First-principles data

With PBEsol on HSE06 bands + spin-orbit coupling, we obtain for trigonal WSTe in P3̄m1 (under biaxial strain of +2.4% in the (0001) plane) an electron mobility at 300 K (mean over directions) of 130.0 cm²/(V s), an electron mobility at 300 K (in the strained plane, on average) of 193.8 cm²/(V s), an electron mobility at 300 K (normal to the strained plane) of 2.550 cm²/(V s), a hole mobility at 300 K (mean over directions) of 212.1 cm²/(V s), a hole mobility at 300 K (in the strained plane, on average) of 316.9 cm²/(V s) and a hole mobility at 300 K (normal to the strained plane) of 2.560 cm²/(V s).
With PBEsol on HSE06 bands + spin-orbit coupling, we obtain for alpha-Zr₂N₂S (-2.4% uniaxial deformation along [0001]) an electron mobility at 300 K (mean over directions) of 205.8 cm²/(V s), an electron mobility at 300 K (along the stress) of 129.1 cm²/(V s), an electron mobility at 300 K (across the stress, on average) of 244.1 cm²/(V s), a hole mobility at 300 K (mean over directions) of 210.8 cm²/(V s), a hole mobility at 300 K (along the stress) of 236.4 cm²/(V s) and a hole mobility at 300 K (across the stress, on average) of 198.0 cm²/(V s).
With PBEsol on HSE06 bands + spin-orbit coupling, we obtain for orthorhombic ordered Sc₀.₂₅In₀.₅Al₀.₂₅N in Cmmm (-3% uniaxial deformation along [001]) an electron mobility at 300 K (mean over directions) of 604.8 cm²/(V s), an electron mobility at 300 K (along the stress) of 618.3 cm²/(V s), an electron mobility at 300 K (across the stress, on average) of 598.0 cm²/(V s), a hole mobility at 300 K (mean over directions) of 104.3 cm²/(V s), a hole mobility at 300 K (along the stress) of 200.1 cm²/(V s) and a hole mobility at 300 K (across the stress, on average) of 56.36 cm²/(V s).
With PBEsol on HSE06 bands + spin-orbit coupling, we obtain for cubic KBaSb in F4̄3m an electron mobility at 300 K (mean over directions) of 175.4 cm²/(V s).
Calculations on orthorhombic ordered Sc₀.₂₅Ga₀.₅Al₀.₂₅N in Cmmm (under biaxial strain of +2% in the (010) plane) with PBEsol on HSE06 bands + spin-orbit coupling yield an electron mobility at 300 K (mean over directions) of 577.2 cm²/(V s), an electron mobility at 300 K (in the strained plane, on average) of 541.9 cm²/(V s) and an electron mobility at 300 K (normal to the strained plane) of 647.9 cm²/(V s).
Calculations on 2H-AlN (+0.75% [0001]/[11̄00] shear strain) with PBEsol on HSE06 bands + spin-orbit coupling yield an electron mobility at 300 K (mean over directions) of 837.1 cm²/(V s) and a hole mobility at 300 K (mean over directions) of 72.56 cm²/(V s). Experimentally, unstrained AlN (P63mc) has an electron mobility of 426 cm²/(V s) and a hole mobility of 14 cm²/(V s) (298 K).
With PBEsol on HSE06 bands + spin-orbit coupling, we obtain for zinc-blende GaSb in F-43m (-1.2% biaxial strain in the (111) plane) an electron mobility at 300 K (mean over directions) of 15140 cm²/(V s), an electron mobility at 300 K (in the strained plane, on average) of 15070 cm²/(V s), an electron mobility at 300 K (normal to the strained plane) of 15260 cm²/(V s), a hole mobility at 300 K (mean over directions) of 2300 cm²/(V s), a hole mobility at 300 K (in the strained plane, on average) of 3091 cm²/(V s) and a hole mobility at 300 K (normal to the strained plane) of 720.0 cm²/(V s). Experiment gives unstrained GaSb (F-43m) a hole mobility of 680 cm²/(V s) (300 K, drift mobility, purest material). Experiment gives unstrained GaSb (cubic, F-43m) an electron mobility of 5000 cm²/(V s) (300 K).
Calculations on rhombohedral Ga₃AlN₃P in R3m (under biaxial strain of +1% in the (0001) plane) with PBEsol on HSE06 bands + spin-orbit coupling yield an electron mobility at 300 K (mean over directions) of 1092 cm²/(V s), an electron mobility at 300 K (in the strained plane, on average) of 1037 cm²/(V s), an electron mobility at 300 K (normal to the strained plane) of 1201 cm²/(V s), a hole mobility at 300 K (mean over directions) of 55.52 cm²/(V s), a hole mobility at 300 K (in the strained plane, on average) of 66.33 cm²/(V s) and a hole mobility at 300 K (normal to the strained plane) of 33.91 cm²/(V s).
With PBEsol on HSE06 bands + spin-orbit coupling, we obtain for CdZnSeTe in Pmm2 (+3% biaxial strain in the (001) plane) an electron mobility at 300 K (mean over directions) of 830.9 cm²/(V s), an electron mobility at 300 K (in the strained plane, on average) of 822.9 cm²/(V s), an electron mobility at 300 K (normal to the strained plane) of 846.9 cm²/(V s), a hole mobility at 300 K (mean over directions) of 89.82 cm²/(V s), a hole mobility at 300 K (in the strained plane, on average) of 100.9 cm²/(V s) and a hole mobility at 300 K (normal to the strained plane) of 67.76 cm²/(V s).
Calculations on ZrRuAl2 in F-43m with PBEsol on HSE06 bands + spin-orbit coupling yield an electron mobility at 300 K (mean over directions) of 205.2 cm²/(V s) and a hole mobility at 300 K (mean over directions) of 169.2 cm²/(V s).
Calculations on CuPt-ordered In₀.₅Al₀.₅P (P = 3 GPa) with PBEsol on HSE06 bands + spin-orbit coupling yield an electron mobility at 300 K (mean over directions) of 334.6 cm²/(V s), an electron mobility at 300 K (in the basal plane) of 308.3 cm²/(V s), an electron mobility at 300 K (along c) of 387.0 cm²/(V s), a hole mobility at 300 K (mean over directions) of 194.3 cm²/(V s) and a hole mobility at 300 K (in the basal plane) of 257.2 cm²/(V s). As measured, In0.5Al0.5P (alloy, F-43m) has an electron mobility of 400 cm²/(V s) (1e+17 carriers per cm³, 300 K, n-type, Se-doped).
Calculations on rhombohedral ordered Ga₀.₅Al₀.₅P in R3m with PBEsol on HSE06 bands + spin-orbit coupling yield an electron mobility at 300 K (mean over directions) of 320.3 cm²/(V s), an electron mobility at 300 K (in the basal plane) of 294.3 cm²/(V s), an electron mobility at 300 K (along c) of 372.1 cm²/(V s), an electron mobility at 300 K (in the strained plane, on average) of 294.3 cm²/(V s), an electron mobility at 300 K (normal to the strained plane) of 372.1 cm²/(V s) and a hole mobility at 300 K (mean over directions) of 150.7 cm²/(V s).
With PBEsol on HSE06 bands + spin-orbit coupling, we obtain for 2H delafossite AgAlO₂ an electron mobility at 300 K (mean over directions) of 99.70 cm²/(V s), an electron mobility at 300 K (in the basal plane) of 59.92 cm²/(V s) and an electron mobility at 300 K (along c) of 179.3 cm²/(V s).
With PBEsol on HSE06 bands + spin-orbit coupling, we obtain for trigonal LiAlTe₂ in P3̄m1 an electron mobility at 300 K (mean over directions) of 139.6 cm²/(V s), an electron mobility at 300 K (in the basal plane) of 159.8 cm²/(V s), an electron mobility at 300 K (along c) of 99.24 cm²/(V s), a hole mobility at 300 K (mean over directions) of 66.86 cm²/(V s), a hole mobility at 300 K (in the basal plane) of 73.82 cm²/(V s) and a hole mobility at 300 K (along c) of 52.95 cm²/(V s).
With PBEsol on HSE06 bands + spin-orbit coupling, we obtain for cubic ordered In₀.₇₅Al₀.₂₅N in P4̄3m (under biaxial strain of +2% in the (001) plane) an electron mobility at 300 K (mean over directions) of 1810 cm²/(V s), an electron mobility at 300 K (in the strained plane, on average) of 1804 cm²/(V s), an electron mobility at 300 K (normal to the strained plane) of 1821 cm²/(V s), a hole mobility at 300 K (mean over directions) of 21.77 cm²/(V s), a hole mobility at 300 K (in the strained plane, on average) of 20.57 cm²/(V s) and a hole mobility at 300 K (normal to the strained plane) of 24.18 cm²/(V s). In the lab, In0.75Al0.25N (alloy, P63mc) shows an electron mobility of 2 cm²/(V s) (film, 8e+19 carriers per cm³).
Calculations on trigonal CaAlSnH in P3m1 with PBEsol on HSE06 bands + spin-orbit coupling yield an electron mobility at 300 K (mean over directions) of 175.3 cm²/(V s), an electron mobility at 300 K (in the basal plane) of 238.1 cm²/(V s), an electron mobility at 300 K (along c) of 49.75 cm²/(V s), a hole mobility at 300 K (mean over directions) of 599.1 cm²/(V s) and a hole mobility at 300 K (in the basal plane) of 796.5 cm²/(V s).
Calculations on cubic ordered Ge₀.₁₂₅Si₀.₈₇₅ in P4̄3m (+1.2% uniaxial deformation along [111]) with PBEsol on HSE06 bands + spin-orbit coupling (remark: doubtful) yield an electron mobility at 300 K (mean over directions) of 1750 cm²/(V s), an electron mobility at 300 K (along the stress) of 2441 cm²/(V s), an electron mobility at 300 K (across the stress, on average) of 1404 cm²/(V s), a hole mobility at 300 K (mean over directions) of 1092 cm²/(V s), a hole mobility at 300 K (along the stress) of 428.1 cm²/(V s) and a hole mobility at 300 K (across the stress, on average) of 1424 cm²/(V s).
With PBEsol on HSE06 bands + spin-orbit coupling, we obtain for rhombohedral ordered Mg₀.₇₅Zn₀.₂₅O in R3̄m (-1% uniaxial deformation along [0001]) an electron mobility at 300 K (mean over directions) of 196.2 cm²/(V s), an electron mobility at 300 K (along the stress) of 201.3 cm²/(V s) and an electron mobility at 300 K (across the stress, on average) of 193.6 cm²/(V s).
With PBEsol on HSE06 bands + spin-orbit coupling, we obtain for trigonal ordered Ge₀.₂₅Si₀.₇₅ in P3m1 (under biaxial strain of +1.2% in the (0001) plane) (remark: doubtful) an electron mobility at 300 K (mean over directions) of 663.4 cm²/(V s), an electron mobility at 300 K (in the strained plane, on average) of 905.1 cm²/(V s), an electron mobility at 300 K (normal to the strained plane) of 180.0 cm²/(V s), a hole mobility at 300 K (mean over directions) of 2952 cm²/(V s), a hole mobility at 300 K (in the strained plane, on average) of 3562 cm²/(V s) and a hole mobility at 300 K (normal to the strained plane) of 1730 cm²/(V s).
Calculations on rhombohedral ordered Sc₀.₅Al₀.₅N in R3̄m (P = 16 GPa) with PBEsol on HSE06 bands + spin-orbit coupling yield an electron mobility at 300 K (mean over directions) of 704.8 cm²/(V s), an electron mobility at 300 K (in the basal plane) of 681.6 cm²/(V s), an electron mobility at 300 K (along c) of 751.1 cm²/(V s), a hole mobility at 300 K (mean over directions) of 437.4 cm²/(V s), a hole mobility at 300 K (in the basal plane) of 257.7 cm²/(V s) and a hole mobility at 300 K (along c) of 796.6 cm²/(V s).
Calculations on rhombohedral ordered Sr₀.₅Ba₀.₅S₀.₅Se₀.₅ in R3m with PBEsol on HSE06 bands + spin-orbit coupling yield an electron mobility at 300 K (mean over directions) of 42.30 cm²/(V s), an electron mobility at 300 K (in the basal plane) of 42.37 cm²/(V s) and an electron mobility at 300 K (along c) of 42.15 cm²/(V s).
With PBEsol on HSE06 bands + spin-orbit coupling, we obtain for tetragonal KMgAgTe₂ in I4̄m2 an electron mobility at 300 K (mean over directions) of 188.7 cm²/(V s), an electron mobility at 300 K (in the basal plane) of 190.5 cm²/(V s) and an electron mobility at 300 K (along c) of 185.1 cm²/(V s).
With PBEsol on HSE06 bands + spin-orbit coupling, we obtain for CdI2-type SiS₂ in P3̄m1 (+0.75% uniaxial deformation along [112̄0]) an electron mobility at 300 K (mean over directions) of 138.8 cm²/(V s), an electron mobility at 300 K (along the stress) of 290.9 cm²/(V s), an electron mobility at 300 K (across the stress, on average) of 62.78 cm²/(V s), a hole mobility at 300 K (mean over directions) of 51.47 cm²/(V s), a hole mobility at 300 K (along the stress) of 55.55 cm²/(V s) and a hole mobility at 300 K (across the stress, on average) of 49.43 cm²/(V s).
Calculations on tetragonal ordered Rb₀.₅K₀.₅MgAs in P4mm with PBEsol on HSE06 bands + spin-orbit coupling yield an electron mobility at 300 K (mean over directions) of 339.5 cm²/(V s), an electron mobility at 300 K (in the basal plane) of 367.9 cm²/(V s), an electron mobility at 300 K (along c) of 282.5 cm²/(V s), a hole mobility at 300 K (mean over directions) of 24.59 cm²/(V s), a hole mobility at 300 K (in the basal plane) of 34.35 cm²/(V s) and a hole mobility at 300 K (along c) of 5.069 cm²/(V s).